Computed values

Calculations on a 2D form of Sn$_3$Se$_3$S (No. 11) (2 layers) with rVV10 yield an E$_{vac}$ − E$_{CBM}$ of 4.78 eV.

With GGA-PBEsol, we obtain for a substitutional Zn impurity at the Si site in CaNi$_3$Si$_2$ (No. 191) (1 in 12) an energy of substitution of 0.98 eV.

With MACE-MPA-0 (machine-learned potential), we obtain for Sc8FeCu2 (C2/m) (remark: without LO-TO splitting) a highest Γ-point phonon frequency of 238 cm⁻¹.

With GGA-PBEsol, we obtain for a substitutional Ge impurity at the Sb site in Y$_3$Cu$_3$Sb$_4$ (No. 220) (1 in 16) an energy of substitution of 0.80 eV.

With GGA-PBEsol, we obtain for the (010) surface of La3FeAu (C2/m) (7.7 Å film) a net magnetization of 0.00 μ_B/atom.

With PBEsol+DMFT, we obtain for Mn$_3$Si$_2$Te$_6$ (No. 163) (remark: not the ground state) a largest long-lived d-shell local moment in the paramagnetic state of 4.801 Bohr magnetons and a highest instantaneous on-site magnetic moment of the d electrons of 4.822 Bohr magnetons.

Calculations on a substitutional Hg impurity at the Zn site in Ag$_2$ZnF$_5$ (No. 9) (1 in 4) with GAM (remark: doubtful: it includes the strain energy of another functional's geometry) yield an energy of substitution of 2.61 eV.

Calculations on a neutral La self-interstitial in BaLaBi (No. 139) (30-atom cell) with r²SCAN yield a greatest distance moved by any host atom of 0.292 angstrom.

Calculations on the (100) surface of Sc$_6$Zr$_2$O (No. 12) (17.4 Å film) with r²SCAN yield a surface energy of 1.41 J m-2.

With MACE-MPA-0 (machine-learned potential), we obtain for a neutral Sc antisite on the Y site in YScIn$_2$N$_4$ (No. 65) (32-atom cell, from the pure elements) a formation enthalpy of -0.23 eV.

Calculations on a neutral Fe vacancy defect in Ta$_2$VFe$_3$ (No. 194) (36-atom cell, from the pure elements) with r²SCAN (remark: doubtful) yield a formation enthalpy of 2.68 eV.

With vdW-DF2, we obtain for the (010) surface of Ti6TaIn5 (Cmmm) (13.1 Å film) a vacuum work function of 4.10 eV.